{"formula": "tetragonal NbMoV2C2", "sg": "P4mm", "xc": "SevenNet-0 (machine-learned potential)", "V/N [Å³/atom]": 12}
{"formula": "tetragonal Cs2HgSiSe4", "sg": "I-42m", "xc": "PBEsol+D3", "remark": "doubtful", "average electron effective mass [m₀]": 0.52}
{"formula": "cubic La3AlS", "sg": "Pm-3m", "xc": "optB88-vdW", "ΔEf [eV/atom]": -0.9}
{"formula": "Ti2TaAlC2", "sg": "P63mc", "xc": "PET-OMat-S (machine-learned potential)", "incompressibility [GPa]": 171}